Crystal, Space group, Method, Remark, Excess enthalpy over a mechanical mixture of P4/nmm CsBaTeF and P4/nmm CsSrTeF [meV per atom]
Cs2BaSrTe2F2, P4mm, HSE06, doubtful: the cell and its end members may not have kept one structure, 4.569